Calculated properties

[r²SCAN] Li2NbO3 in P-1: plasma frequency = 0.32 eV, rms Fermi velocity = 1.48 ×10⁵ m/s, resistivity times mean free path = 786 ×10⁻¹⁶ Ω m², lowest plasma frequency = 0.17 eV, highest plasma frequency = 0.46 eV, resistivity times mean free path along best axis = 381 ×10⁻¹⁶ Ω m²
[r2SCAN with HSE06 band edges] Y6TeO12 in R-3, no. 148, Te self-interstitial (Te_i) (remark: further charges may be stable): emission peak if radiative (hole capture at charge +3) = 0.83 eV
[r²SCAN] VRu2Pt in P4/mmm: quadrupole coupling size (Ru) = 12.6 MHz, highest NQR line (Ru) = 3.34 MHz, field gradient Vzz (Pt) = -3.66 ×10²¹ V/m², field gradient's asymmetry (Pt) = 0.00
[r2SCAN+SOC] CaLa2B10O19 in C2, holes (remark: The holes are so heavy that they may hop rather than move in bands, which the calculation assumes): highest power factor over relaxation time (300 K) = 2.9 ×10¹⁰ W/(m K² s)
[HSE06+SOC] Si0.0625Ge0.9375/In0.5Al0.5P on Ge(110) (remark: this method failed a lab check: barrier for electrons): electron barrier from the first layer into the second = 0.205 eV
[r2SCAN+rVV10 shifted to the HSE06 gap] PuCl2F in R3m, no. 160: onset of direct absorption at 1 per μm = 3.42 eV, computed onset above band gap = 0.04 eV, onset of direct absorption at 10 per μm = 6.21 eV, direct absorption at 589 nm = 0.00 per μm, efficiency of an ideal solar cell 0.5 μm thick by direct absorption = 1.5 %
[r2SCAN+rVV10] Pb3O4 (110) [Pbam] covered by Si (111) [Fd-3m]: work of separation = 1.67 J/m², interface dipole = -0.03 eV
[r²SCAN] WFeB4 in P-6m2, no. 187: elastic constant (C13) = 25.3 GPa
[r²SCAN] BaPtAl4Ge2 in R-3m, no. 166: field gradient Vzz (Pt) = -12.8 ×10²¹ V/m², field gradient's asymmetry (Pt) = 0.00
[r2SCAN with HSE06 band edges] ordered Mg0.5Hg0.5O in R-3m, no. 166, Hg on the Mg site (Hg_Mg), Δμ from equilibrium with the host's decomposition products: formation energy with Fermi level at valence band top (charge +1) = -0.26 eV, formation energy with Fermi level at valence band top (charge 0) = 0.81 eV
[r2SCAN+SOC] MoFe2B4 in Immm, no. 71: magnetic anisotropy constant = 0.066 MJ/m³, magnetic anisotropy energy = 0.012 meV per magnetic atom
[r²SCAN] Ni5Pt4Au in P4/mmm, no. 123: field gradient Vzz (Au) = 6.83 ×10²¹ V/m², field gradient's asymmetry (Au) = 0.00, quadrupole coupling size (Au) = 90.3 MHz, highest NQR line (Au) = 45.1 MHz
[r2SCAN with HSE06 band edges] Sr2ZnN2 in I4/mmm, no. 139, Zn-site Mn (Mn_Zn), at the allowed chemical potentials that minimize its formation energy: formation energy with Fermi level in mid gap = 0.93 eV
[r2SCAN+SOC] Mn2FeGeC in C2/m, no. 12: orbital moments (spins along [−0.06 0 1], Mn) = 0.011 μB, orbital moments (spins along [−0.06 0 1], Fe) = 0.058 μB, orbital moments (spins along b, Mn) = 0.011 μB, orbital moments (spins along b, Fe) = 0.035 μB
[r2SCAN+U] CoV5O12 in P1: rms displacement along one axis at 298 K (Co) = 0.087 Å, rms displacement along one axis at 298 K (V) = 0.085 Å, rms displacement along one axis at 298 K (O) = 0.116 Å
[r²SCAN] CaPtAs in P-6m2, no. 187: daylight through a 10 nm film = 47 %